{"formula": "Si30C10O55H30 supercell representing OSG (SiCOH) with 1 terminal methyl per 3 Si", "case": "reaction Si-CH3 + CH3OH → Si-OCH3 + CH4 of one molecule with one Si-CH3 bond, at one 1.84 Å bond picked as typical, with the attacked Si bonded to 3 O and 1 C, and the leaving C to 3 H and 1 Si at angles of 109°, 111° and 112° to the bond", "xc": "transition-state theory on r2SCAN+rVV10", "remark": "not checked against measurements; the glass is a bond-switching model; may be several orders of magnitude too high; no tunnelling or back reaction", "log10 rate coefficient (s⁻¹, molecule already at the bond, 25 °C)": -18.2, "log10 of the rate in s⁻¹, normalized per bond, at the equilibrium gas loading for 1 bar and 25 °C": -21.0}
{"formula": "Ni2Al3", "sg": "P-3m1, trigonal", "case": "vacancy-assisted Bi migration, on Al's site, paired with a vacancy of Al, rich limits set by the pure elements or spontaneous vacancies, ignoring other compounds", "xc": "PBEsol on r2SCAN geometries", "remark": "the same calculation in r2SCAN missed its lab check; an upper bound; diffusion in real samples may be far faster", "activation energy for diffusion including vacancy formation in the nickel-rich limit [eV]": 2.57, "activation energy for diffusion including vacancy formation in the aluminum-rich limit [eV]": 3.60}